First-principles data

compound & symmetry & system & method & result \\
\hline
Ta₂O₅ & Cmmm, #65 & - & DFT (LDA) & distance from O to its farthest first-shell neighbor 2.179 Å \\
Cu₂NiO₄ & Imma, #74 & (001) in-plane biaxial strain of -0.5% & DFT-PBE & distance from O to its farthest first-shell neighbor 1.985 Å; out-of-plane strain ε_⊥ for the (001) orientation 0.718 % \\
ordered Sn₀.₂₅Ge₀.₇₅O₂ & Immm, #71 & -1.2% uniaxial strain parallel to [010] & DFT-PBEsol & distance from O to its farthest first-shell neighbor 2.027 Å; average Poisson strain 0.172 % \\
GaAlO₃ & Cm, #8 & (001) in-plane biaxial strain of -1.5% & DFT-PBEsol & distance from O to its farthest first-shell neighbor 2.032 Å; out-of-plane strain ε_⊥ for the (001) orientation 0.985 % \\
PbGeO3 & Cm & -1% uniaxial strain along [100] & DFT (LDA) & distance from O to its farthest first-shell neighbor 2.148 Å; average Poisson strain 0.079 % \\
SiO₂ & P1, #1 & (001) in-plane biaxial strain of +1% & DFT-PBEsol & distance from O to its farthest first-shell neighbor 1.647 Å; out-of-plane strain ε_⊥ for the (001) orientation -1.001 % \\
W2MoO9 & Cmmm & -1.5% biaxial strain in the (100) plane & DFT-PBEsol & distance from O to its farthest first-shell neighbor 1.908 Å; out-of-plane strain ε_⊥ for the (100) orientation 0.483 % \\
BaPbZr₂O₆ & Pmm2, #25 & - & DFT-PBE & distance from O to its farthest first-shell neighbor 2.239 Å \\
ordered Ba₀.₅Sr₀.₅ZrO₃ & Amm2, #38 & (010) in-plane biaxial strain of +1.5% & DFT-PBE & distance from O to its farthest first-shell neighbor 2.163 Å; out-of-plane strain ε_⊥ for the (010) orientation -0.984 % \\
Pb₃HfNb₂O₉ & Cmmm, #65 & (100) in-plane biaxial strain of +1% & DFT (LDA) & distance from O to its farthest first-shell neighbor 2.048 Å; out-of-plane strain ε_⊥ for the (100) orientation -1.205 % \\
WMoO6 & Pmn21 & - & r2SCAN+rVV10 & distance from O to its farthest first-shell neighbor 2.045 Å \\
TaVO₅ & Pm, #6 & under 6 GPa & DFT-PBEsol & distance from O to its farthest first-shell neighbor 2.062 Å; volumetric change -6.530 % \\
ScTaO₄ & Cmc2₁, #36 & under 6 GPa & DFT-PBEsol & distance from O to its farthest first-shell neighbor 2.167 Å; volumetric change -5.468 % \\
NbWV₂O₈ & P2/m, #10 & -0.75% uniaxial strain parallel to [100] & DFT-PBE & distance from O to its farthest first-shell neighbor 2.031 Å; average Poisson strain 0.283 % \\
TaNbO₅ & Pmc2₁, #26 & (010) in-plane biaxial strain of +3% & DFT (r2SCAN) & distance from O to its farthest first-shell neighbor 1.937 Å \\
TiVO₄ & P2₁/c, #14 & (001) in-plane biaxial strain of -1% & DFT (r2SCAN) & distance from O to its farthest first-shell neighbor 1.972 Å; out-of-plane strain ε_⊥ for the (001) orientation 0.827 % \\
YLuSi₂O₇ & C2, #5 & (001) in-plane biaxial strain of +1.6% & DFT-PBE & distance from O to its farthest first-shell neighbor 1.652 Å; out-of-plane strain ε_⊥ for the (001) orientation -1.750 % \\
InCu7O4 & C2/m & +3.6% biaxial strain in the (001) plane & DFT-PBE & distance from O to its farthest first-shell neighbor 1.901 Å \\
Zr₂TiGeO₈ & Cm, #8 & under 15 GPa & DFT (r2SCAN) & distance from O to its farthest first-shell neighbor 2.128 Å; volumetric change -8.014 % \\
ordered Hf₀.₂₅Zr₀.₇₅O₂ & C2/m, #12 & -4.5% uniaxial strain parallel to [010] & DFT-PBEsol & distance from O to its farthest first-shell neighbor 2.112 Å; average Poisson strain 1.533 % \\
CdCoO₂ & Pmmm, #47 & - & DFT-PBE & distance from O to its farthest first-shell neighbor 2.293 Å \\
LaLuO₃ & P2₁/m, #11 & (100) in-plane biaxial strain of +2.4% & DFT-PBEsol & distance from O to its farthest first-shell neighbor 2.628 Å; out-of-plane strain ε_⊥ for the (100) orientation -2.643 % \\
MgZn₂O₃ & Imm2, #44 & - & DFT (r2SCAN) & distance from O to its farthest first-shell neighbor 1.982 Å \\
ordered W₀.₇₅Mo₀.₂₅O₃ & Pmmm, #47 & +0.5% uniaxial strain parallel to [100] & DFT-PBE & distance from O to its farthest first-shell neighbor 1.922 Å; average Poisson strain -0.034 % \\